- Ge$_2$Ru$_2$Y (No. 139): HSE06 hybrid DFT calculated band gap 0.0 eV
- Zn2Sn2As3Sb (C2): BEEF-vdW calculated band gap 0.0 eV